Calculated properties

According to ωB97X-D3(BJ), the transition state of the gas-phase silylation Co(EtCp)2 + SiH4 → Co(EtCp)(SiH3) + EtCpH (doublet path; EtCpH: 1-ethylcyclopentadiene) has a r(Co–C) for the bond being broken of 2.00 Å, a MBO(Co–C) for the breaking bond of 1.22, a r(H–Si) for the bond being broken of 2.04 Å, a MBO(H–Si) for the breaking bond of 0.25, a r(Co–Si) for the bond being formed of 2.28 Å and a Co–Si Mayer bond order (forming bond) of 0.69.